r2SCAN run on Na3Sr3Cd [Imm2] finished: density = 2.50 g/cc, signed distance to the hull of all other phases (positive above) = 78 meV per atom, DOS(E_F) = 0.76 per eV per atom